According to harmonic transition-state theory on optB88-vdW//rev-vdW-DF2, the surface dissociation step AlFI2* + * → AlFI* + I* on Al/Ni-terminated NiAl(110) (remark: the same calculation in rev-vdW-DF2 missed its lab check on barriers; a bond is so stretched that an adsorbate may be little more than its pieces) has a log10 of the forward rate constant in s⁻¹ at 200 °C of 11.3, a log10 of the forward rate constant in s⁻¹ at 300 °C of 11.4 and a log10 of the forward rate constant in s⁻¹ at 400 °C of 11.6.
At the harmonic transition-state theory on RPBE//rev-vdW-DF2 level, the reaction Ti(N(CH3)2)2(NH2)(Cp)* → Ti(N(CH3)2)2(Cp)* + NH2* on N/Ti-terminated TiN(100) shows a log10 of the forward rate constant in s⁻¹ at 200 °C of 3.6, a log10 of the forward rate constant in s⁻¹ at 300 °C of 5.1, a log10 of the forward rate constant in s⁻¹ at 400 °C of 6.2 and a log10 kb (s⁻¹ per site, unit coverages) at 300 °C of 3.1.
According to harmonic transition-state theory on RPBE//rev-vdW-DF2, the reaction Ta((CH3)3CN)(N(CH3)2)(NH2)* → Ta((CH3)3CN)(N(CH3)2)(NH)* + H* on N-terminated ε-TaN(10-11) has a log10 of the forward rate constant in s⁻¹ at 200 °C of 6.3, a log10 of the forward rate constant in s⁻¹ at 300 °C of 7.5, a log10 of the forward rate constant in s⁻¹ at 400 °C of 8.4 and a log10 kb (s⁻¹ per site, unit coverages) at 300 °C of -4.3.
According to harmonic transition-state theory on RPBE//rev-vdW-DF2, the reaction SiCl2N(CH3)2* → N(CH3)2* + SiCl2* on Si-terminated IrSi(011) (axes b < a < c) has a log10 of the forward rate constant in s⁻¹ at 200 °C of 8.6, a log10 of the forward rate constant in s⁻¹ at 300 °C of 9.4, a log10 of the forward rate constant in s⁻¹ at 400 °C of 10.0 and a log10 kb (s⁻¹ per site, unit coverages) at 300 °C of 6.5.
At the harmonic transition-state theory on RPBE//rev-vdW-DF2 level, MoOBr(a) → MoBr(a) + O(a) on the Mo(111) facet shows a log10 of the forward rate constant in s⁻¹ at 200 °C of 5.5, a log10 of the forward rate constant in s⁻¹ at 300 °C of 6.8, a log10 of the forward rate constant in s⁻¹ at 400 °C of 7.7 and a log10 kb (s⁻¹ per site, unit coverages) at 300 °C of 8.4.
At the harmonic transition-state theory on rev-vdW-DF2 level, the reaction CH3CH2CHC* → CH3CHCHC* + H* on Ru(10-11) (remark: this method missed its lab check on barriers) shows a log10 of the forward rate constant in s⁻¹ at 200 °C of 11.6, a log10 of the forward rate constant in s⁻¹ at 300 °C of 11.8, a log10 of the forward rate constant in s⁻¹ at 400 °C of 12.0 and a log10 kb (s⁻¹ per site, unit coverages) at 300 °C of 6.7.
At the harmonic transition-state theory on optB88-vdW//rev-vdW-DF2 level, the surface reaction cyclo[CH(SiH3)CHCHCHCH](ads) → Cp(ads) + SiH3(ads) on Si-terminated C49-TiSi2(021) (a < c < b setting) (remark: the same calculation in rev-vdW-DF2 missed its lab check on barriers; the barrier may be too low, as DFT didn't follow the whole path) shows a log10 of the forward rate constant in s⁻¹ at 200 °C of 3.0, a log10 of the forward rate constant in s⁻¹ at 300 °C of 4.9, a log10 of the forward rate constant in s⁻¹ at 400 °C of 6.3, a log10 kb (s⁻¹ per site, unit coverages) at 300 °C of 1.5 and a log10 of the reaction probability per gas-surface collision at 300 °C of -2.5.
At the harmonic transition-state theory on RPBE//rev-vdW-DF2 level, the dissociation of adsorbed NH into adsorbed H and N on Si/Ti-terminated Ti5Si3(0001) (remark: its magnetic state may differ from rev-vdW-DF2's; the program warned about an electronic state) shows a log10 of the forward rate constant in s⁻¹ at 200 °C of 3.1, a log10 of the forward rate constant in s⁻¹ at 300 °C of 4.8, a log10 of the forward rate constant in s⁻¹ at 400 °C of 6.0 and a log10 kb (s⁻¹ per site, unit coverages) at 300 °C of -5.0.
At the harmonic transition-state theory on optB88-vdW//rev-vdW-DF2 level, the reaction SiO* → O* + Si* on Si-terminated CoSi2(111) (remark: the same calculation in rev-vdW-DF2 missed its lab check on barriers) shows a log10 of the forward rate constant in s⁻¹ at 200 °C of 1.4, a log10 of the forward rate constant in s⁻¹ at 300 °C of 3.4, a log10 of the forward rate constant in s⁻¹ at 400 °C of 4.8, a log10 kb (s⁻¹ per site, unit coverages) at 300 °C of 10.1 and a log10 of the reaction probability per gas-surface collision at 300 °C of 0.0.
At the harmonic transition-state theory on optB88-vdW//rev-vdW-DF2 level, the reaction C2* → 2 C* on Si-terminated TiSi(210) (axes b < c < a) (remark: the same calculation in rev-vdW-DF2 missed its lab check on barriers; the surface itself rearranges; only an estimate, as no saddle converged) shows a log10 of the forward rate constant in s⁻¹ at 200 °C of -1.2, a log10 of the forward rate constant in s⁻¹ at 300 °C of 1.3, a log10 of the forward rate constant in s⁻¹ at 400 °C of 3.1 and a log10 kb (s⁻¹ per site, unit coverages) at 300 °C of 7.1.
According to harmonic transition-state theory on optB88-vdW//rev-vdW-DF2, SiHCl3(a) → SiHCl2(a) + Cl(a) on the Rh(111) facet (remark: the same calculation in rev-vdW-DF2 missed its lab check on barriers; it probably has a faster way to split) has a log10 of the forward rate constant in s⁻¹ at 200 °C of 8.1, a log10 of the forward rate constant in s⁻¹ at 300 °C of 8.8, a log10 of the forward rate constant in s⁻¹ at 400 °C of 9.3, a log10 kb (s⁻¹ per site, unit coverages) at 300 °C of -3.9 and a log10 of the reaction probability per gas-surface collision at 300 °C of -1.7.
According to harmonic transition-state theory on optB88-vdW//rev-vdW-DF2, the surface dissociation step CH3I* + * → CH3* + I* on Al/Co-terminated CoAl(110) (remark: the same calculation in rev-vdW-DF2 missed its lab check on barriers; the program warned about an electronic state) has a log10 of the forward rate constant in s⁻¹ at 200 °C of 8.8, a log10 of the forward rate constant in s⁻¹ at 300 °C of 9.6, a log10 of the forward rate constant in s⁻¹ at 400 °C of 10.1, a log10 kb (s⁻¹ per site, unit coverages) at 300 °C of -4.1 and a log10 of the reaction probability per gas-surface collision at 300 °C of 0.0.